Calculated properties

With r2SCAN+rVV10, we obtain for one NO molecule in methylated silica glass (SiCOH) with three Si atoms for every two methyl groups (simulation cell Si₂₇C₁₈O₄₅H₅₄) (TS geometry at one supercell's bottleneck, centred 1.58 Å from the nearest atom of the empty host, with a closest O–H contact of 2.47 Å) (remark: the glass is a bond-switching model; the search can miss sites where the gas takes an electron or reacts) a highest harmonic vibrational wavenumber of the guest in the rigid glass of 1980 1/cm, a harmonic vibrational frequency of the guest's 2nd highest mode with the glass atoms frozen of 150 1/cm, a guest harm. vib. freq. (3rd highest, glass fixed) of 130 1/cm, a 4th highest harmonic vibrational wavenumber of the guest in the rigid glass of 100 1/cm and a 5th highest harmonic vibrational wavenumber of the guest in the rigid glass of 90 1/cm.
With r2SCAN+rVV10, we obtain for one NH3 molecule in regular-density glassy SiO₂ (structure created by bond switching) (at rest in the deepest energy well of a single cell, centered 2.28 Å from the closest atom of the undisturbed matrix, with a closest contact of 2.01 Å between N and Si) (remark: the glass is a bond-switching model) a 7th highest harmonic vibrational wavenumber of the guest in the rigid glass of 770 1/cm, a 8th highest harmonic vibrational wavenumber of the guest in the rigid glass of 760 1/cm, a 9th highest harmonic vibrational wavenumber of the guest in the rigid glass of 380 1/cm, a 10th highest harmonic vibrational wavenumber of the guest in the rigid glass of 250 1/cm, a 11th highest harmonic vibrational wavenumber of the guest in the rigid glass of 230 1/cm and a 12th highest harmonic vibrational wavenumber of the guest in the rigid glass of 200 1/cm.